1. SiH3N(CH3)2 adsorbed on Ru/Si-terminated CsCl-type RuSi(110) precovered with 4.1 N(CH3)2 per nm², 0.97 nm² cell: rev-vdW-DF2 (remark: this method missed its lab check on clean surfaces; the surface itself rearranges; the layer rearranges into a higher form than its reference, and a lower one may exist; a pose with a barely broken bond is lower; an adsorbed state may be short-lived; it may split as it lands) change in adsorption energy from the clean surface (positive if weaker) 1.23 eV
2. IrCl₃ on the (111) surface of iridium precovered with 9.7 oxygen atoms per nm², A = 1.03 nm²: optB88-vdW//rev-vdW-DF2 (remark: the same calculation in rev-vdW-DF2 missed its lab check on clean surfaces; the layer rearranges into a higher form than its reference, and a lower one may exist; it may split as it lands; the search may have missed a lower arrangement of the layer) change in adsorption energy from the clean surface (positive if weaker) 1.93 eV